{"compound": "NH3 on O-terminated TiN(111), with a full O layer occupying the next N layer's sites", "system": "undissociated, 1.08 molecules/nm²", "method": "RPBE", "remark": "the slab relaxes otherwise than in r2SCAN+rVV10; an idealized termination", "shortest interfacial N-Ti bond, adsorbate N to substrate Ti [angstrom]": 2.21}